Calculated properties

At the r2SCAN meta-GGA level, Ba3Ga2Ge4 (C2/m, no. 12) shows a volume of 27.1 Å³/atom.
According to r2SCAN+U, W3SbO12(NO2) (R-3m, no. 166) has a volume of 14.3 Å³/atom.